{"formula": "clean Ru(0001) surface", "case": "tetrakis(ethylmethylamido)hafnium adsorbed on a full inhibitor layer of butylphosphonic acid (bound by BuPO3H2 → PC4H10O3* + ½ H2; 5.7 per nm²), less one molecule per cell,, supercell area of 1.57 nm²", "xc": "optB88-vdW//r²SCAN+rVV10", "remark": "not checked against measurements; the reference layer relaxed to a lower form", "molecular adsorption energy (negative if bound) [eV]": -0.94}
{"formula": "a-SiO2 slab with 4.1 surface OH per nm²", "case": "bis(ethylcyclopentadienyl)ruthenium adsorbed on a full inhibitor layer of trimethoxy(phenyl)silane (bound by SiPh(OMe)3 + H* → SiC8H11O2* + CH4O; 2.1 per nm²), less one molecule per cell,, supercell area of 1.45 nm²", "xc": "HSE06-D3(BJ)//r²SCAN+rVV10", "remark": "not checked against measurements; one patch of a glass that a learned potential made; the reference layer relaxed to a lower form; the slab has a lower form", "molecular adsorption energy (negative if bound) [eV]": -1.05}
{"formula": "clean W(110) surface", "case": "methoxo(methyl)bis(methylcyclopentadienyl)hafnium adsorbed on a full inhibitor layer of ethanol (bound by EtOH → C2H5O* + ½ H2; 6.7 per nm²), less one molecule per cell,, supercell area of 1.48 nm²", "xc": "r²SCAN+rVV10", "remark": "not checked against measurements; the reference layer relaxed to a lower form", "molecular adsorption energy (negative if bound) [eV]": -0.72}
{"formula": "a-Al2O3 slab with 7.2 surface OH per nm²", "case": "MoO2Cl2 adsorbed on a full inhibitor layer of dichlorodimethylsilane (bound by SiMe2Cl2 + H* → SiC2H6Cl* + HCl; 3.6 per nm²), less one molecule per cell,, supercell area of 1.11 nm²", "xc": "optB88-vdW//r²SCAN+rVV10", "remark": "not checked against measurements; one patch of a glass that a learned potential made; the slab has a lower form", "molecular adsorption energy (negative if bound) [eV]": -0.80}
{"formula": "non-crystalline Si3N4 with 4.3 surface NH2 and 4.3 surface NH per square nanometer", "case": "Mo(CO)6 adsorbed on a full inhibitor layer of hexafluoroacetylacetone (enol) (bound by Hhfac + NH2* → C5HO2F6* + NH3; 1.7 per nm²), less one molecule per cell,, supercell area of 1.16 nm²", "xc": "HSE06-D3(BJ)//r²SCAN+rVV10", "remark": "not checked against measurements; one patch of a glass that a learned potential made; the slab has a lower form", "molecular adsorption energy (negative if bound) [eV]": -0.73}